DFT results

Calculations on a neutral cesium vacancy defect in Cs2SbCl6 (I41/amd, #141) (36-atom supercell) with PBEsol+D3 yield a calculated largest eigenvalue gap in the neighborhood of the Fermi level of 2.957 eV and a calculated energy gap between occupied and unoccupied states of 0.000 eV.

Calculations on the (110) surface of ScZrGa2 (Pmmm) (7.2 Å film) with DFT (PBEsol) yield an average nearest-neighbor distance of 2.821 angstrom, a film thickness t from the outermost nuclear positions of 5.002 angstrom and a closest atom–atom distance of 2.755 angstrom.

With DFT-LDA, we obtain for a (100) slab of SnSi2CGe2 (Imm2, #44) (3.6 Å slab) an EA of 4.06 eV.

With r2SCAN+D3(BJ), we obtain for SnPt2S6 (C2/m) a volume of 20.8 Å3/atom.

Calculations on a (111) slab of Al (aluminum) (6.9 Å slab) with RPBE+D3 (remark: doubtful) yield a N(E) within ~0.2 eV of EF of 0.359 states/eV per atom.

In the lab, the (001) surface of MgO (Fm-3m) shows a surface energy of 1.2 J/m² ((001) face, extrapolated to 0 K). Calculations on a (001) slab of MgO (magnesium oxide) (8.5 Å slab) with PBE+D4 (remark: doubtful: it includes the strain energy of another functional's geometry) yield a surface energy per unit area of 1.15 J/m2.

Calculations on NbMoV8Si6 (I-42m, #121) with r2SCAN meta-GGA yield a ΔHf of -0.55 eV per atom.

With r2SCAN meta-GGA, we obtain for a neutral gallium vacancy defect (site 1 of 2) in Ga2Al3P4As (Cm, #8) (30 atoms per supercell, pure elements as reference) (remark: doubtful: it includes the strain energy of another functional's geometry) a formation energy E_f of 4.95 eV.

With DFT (PBEsol), we obtain for a (110) slab of RuCoNiAl (F-43m, #216) (8.1 Å slab) a calculated E_gap of 0.00 eV.

Calculations on Ge substituting for B (site 4 of 6) in B3N2P (Cm) (1 in 18) with DFT (PBE) yield a unit cell dimension a of 10.65 angstrom, a b-axis length of 2.798 angstrom, a lattice parameter c of 6.807 angstrom, a mean nearest-neighbor distance dNN of the dopant site of 1.839 angstrom and a relative change in volume per atom of 4.298 %.

Calculations on a (110) slab of NbP (niobium phosphide) (I41md, #109) (4.7 Å slab) with DFT (PBE) yield an average nearest-neighbor distance of 2.498 angstrom, a film thickness t from the outermost nuclear positions of 3.801 angstrom and a closest atom–atom distance of 2.461 angstrom.

With HSEsol, we obtain for a (11-20) slab of ScZnAlO4 (R3m, #160) (6.5 Å slab) a calculated smallest direct gap of 4.183 eV.